Computed values

r²SCAN predicts that Al2Ga3In3Mg8Sr4N16 (Cm) has a formation energy of -0.75 eV per atom.
r2SCAN+rVV10 gives ScTlSe2 (R-3m) a formation energy of -1.46 eV per atom.
r²SCAN predicts that Mn2Ru(CN)6 (manganese(II) hexacyanoruthenate(II)) (P-31m) has a formation energy of -0.02 eV per atom.
r²SCAN predicts that WYO3N (P41) has a formation energy of -2.56 eV per atom.
r²SCAN gives Zr2S (P63/mmc) a formation energy of -1.23 eV per atom.
r²SCAN gives TaBaN2 (P4/nmm) a formation energy of -1.18 eV per atom.
r2SCAN+rVV10 gives InZnCdSbTe2 (Cc) a formation energy of -0.38 eV per atom.
r²SCAN predicts that TiPtSi (F-43m) has a formation energy of -1.06 eV per atom.
HSE06 gives IrSn2O6 (P42/mnm) a formation energy of -1.35 eV per atom.
HSE06+D3 gives GaBaSiH (R3m) a formation energy of -0.45 eV per atom.
r²SCAN gives CsRbHfWO3(BO3)2 (Pna21) a formation energy of -2.68 eV per atom.
r²SCAN gives TbScSe2 (C2/m) a formation energy of -1.91 eV per atom.
PBEsol gives Al3ZnLaAs4O (P3m1) a formation energy of -1.00 eV per atom.
r²SCAN predicts that TcTaSi (Pnma) has a formation energy of -0.55 eV per atom.
r²SCAN gives In5Au3La2 (Cmc21) a formation energy of -0.68 eV per atom.
revTPSS predicts that WSc2C2N (P-3m1) has a formation energy of -1.00 eV per atom.